According to hybrid DFT (HSE06), a HgTe4Zn3(110) slab (Pmn21, No. 31) (HgTe termination above ZnTe, from the bulk band edges) has an electron affinity χ of 3.79 eV.